Calculated properties

[DFT (r2SCAN)] fluorine in an interstitial site at the 4H-SiC(0001)/Ti3SiC2(0001) interface, 3.05×10¹⁴ per cm² (remark: a lone dopant may differ; an idealized interface; this method failed its lab check on Si and Ge): energy relative to the main interface site (as an interstitial, in the interior of 4H-SiC) = 4.06 eV, energy relative to the main interface site (as an interstitial, in the interface) = 0.00 eV, energy relative to the main interface site (as an interstitial, in the interior of Ti3SiC2) = 0.65 eV
[r²SCAN+rVV10] Fm-3m SrCl2(111)/Pna2_1 LiB3O5(210) junction: work of separation = 0.53 J/m², shortest distance across = 1.96 Å, interface dipole = -0.11 eV
[r²SCAN+rVV10] P-3m1 Sb2Te(0001) on Fm-3m CeO2(111) (remark: this method failed a lab check: work of separation): work of separation = 0.33 J/m²
[HSE06 + spin-orbit coupling] In0.875Ga0.125P/In0.6875Al0.3125As on InP(001): electron barrier from the first layer into the second = -0.048 eV, hole barrier from the first layer into the second = -0.294 eV, calculated first layer's gap = 1.345 eV, calculated second layer's gap = 1.003 eV